Simulation summary

When a Si atom (in C2H7NSi; bonded to H and N, and to O and Ir of the surface) of reacted SiH3(NMe2) (split into C2H7NSi (on Ir and O), H (on Ir) and OH (with O from the slab, with no bond to the surface)) on Ir(111)-(2×2) with 0.25 ML of O in fcc sites (coverage 0.98 × 10¹⁴ cm⁻²) is calculated with r²SCAN+rVV10 (remark: other products may be lower), the Si–H bond length is 1.48 Å, the Si–N bond length is 1.84 Å, the d(Si–O_surf) is 1.64 Å, the d(Si–Ir_surf) is 2.32 Å and the vertical position with respect to the top non-H surface atom prior to adsorption is 1.1 Å.